* RbDy(SO₄)₂ (rubidium dysprosium sulfate) in Pnna, orthorhombic: r²SCAN shifted to the HSE06 gap static index of refraction (electronic only) 1.63, ion-clamped dielectric constant 2.67, refractive index at 589 nm 1.65, long-wavelength birefringence 0.040, optical anisotropy Δn (589 nm) 0.043, Abbe number Vd 80
* Cs₃Y₂BiSe₆ in C2/m, monoclinic: r²SCAN+rVV10 shifted to the HSE06 gap static index of refraction (electronic only) 2.45, ion-clamped dielectric constant 5.99, refractive index at 589 nm 2.64, long-wavelength birefringence 0.121, optical anisotropy Δn (589 nm) 0.173, Abbe number Vd 9.6
* SrRhCuH₆ in P312, trigonal: r²SCAN shifted to the HSE06 gap static index of refraction (electronic only) 2.43, ion-clamped dielectric constant 5.89, refractive index at 589 nm 2.81, long-wavelength birefringence 0.445, optical anisotropy Δn (589 nm) 0.825, energy at which direct absorption first reaches 1 per micrometre 2.28 eV
* C₂H₆Cd in P2₁/c, monoclinic: r²SCAN+rVV10 shifted to the HSE06 gap static index of refraction (electronic only) 1.80, ion-clamped dielectric constant 3.22, refractive index at 589 nm 1.84, long-wavelength birefringence 0.142, optical anisotropy Δn (589 nm) 0.168, Abbe number Vd 24
* BaMg₂P₂ in I4/mmm, tetragonal: r²SCAN shifted to the HSE06 gap static index of refraction (electronic only) 2.78, ion-clamped dielectric constant 7.73, refractive index at 589 nm 3.28, long-wavelength birefringence 0.109, optical anisotropy Δn (589 nm) 0.149, energy at which direct absorption first reaches 1 per micrometre 2.12 eV
* CdMnCl₆ in R-3m, rhombohedral: r²SCAN+U+rVV10 shifted to the HSE06 gap static index of refraction (electronic only) 1.84, ion-clamped dielectric constant 3.38, refractive index at 589 nm 2.10, long-wavelength birefringence 0.033, optical anisotropy Δn (589 nm) 0.060, energy at which direct absorption first reaches 1 per micrometre 2.31 eV
* KBaPS₄ in Pnma, orthorhombic: r²SCAN+rVV10 shifted to the HSE06 gap static index of refraction (electronic only) 2.04, ion-clamped dielectric constant 4.17, refractive index at 589 nm 2.11, long-wavelength birefringence 0.020, optical anisotropy Δn (589 nm) 0.028, Abbe number Vd 22
* RbPd2Se3 in R-3m: r²SCAN+rVV10 shifted to the HSE06 gap static index of refraction (electronic only) 3.22, ion-clamped dielectric constant 10.4, refractive index at 589 nm 3.01, long-wavelength birefringence 0.762, optical anisotropy Δn (589 nm) 0.313, energy at which direct absorption first reaches 1 per micrometre 1.32 eV